α-quartz GeO2 (P3121), Al on Ge's site next to Si on Ge's site, charge +1, spin 1, about C1 symmetry, nucleus: O with 1 Si at 1.70 Å and 1 Al at 1.82 Å, 2.87 Å from the atom with the most spin by r2SCAN on HSE06 geometries => quadrupole coupling eQVzz/h of ¹⁷O -9.52 MHz, net spin on the atom (in its Voronoi cell) 0.627 electrons
amorphous In-Ga-Zn oxide (In:Ga:Zn = 1:3:6), Zn atom (bonded to 4 O; 3.14 Å from the defect) at interstitial H (charge -1; as a hydroxyl; nearest metals Ga at 2.5 Å, Zn at 2.5 Å, In at 3.0 Å, In at 3.0 Å and Ga at 3.0 Å) by LAK on r2SCAN geometries (remark: such values missed their lab check; a learned potential made the glass; it may ionize in a larger cell; metals trap two of the electrons, and in HSE06 such forms are almost never as stable as charge +1) => quadrupole coupling C_Q of ⁶⁷Zn 13.0 MHz
Ge vacancy near the SiO2/strained Si0.5Ge0.5(001) interface (in-plane lattice parameter of Si), 9.1 Å into the Si0.5Ge0.5 from interface 2, site bonded to 2 Ge + 2 Si, E_F at the Si0.5Ge0.5 VBM, vs. Ge by HSE06 (remark: one site in one model; not converged with the cell's size; not checked against measurements) => formation energy (charge -1) 3.60 eV
the aqueous cleavage of the Si-N bond of Si(NHSiH3)F2-NHSiH3 (a cluster model of silicon nitride) by HF, 3 further explicit waters, etchant at 1 mol/L, associative path by ωB97M-V/SMD//B3LYP-D4 (remark: this method missed its lab check) => Gibbs energy of the third transition state relative to the separated reactants (Si-O forms, 25 °C) 9.1 kJ/mol, Gibbs energy of the third intermediate relative to the separated reactants (adduct, 25 °C) -7.0 kJ/mol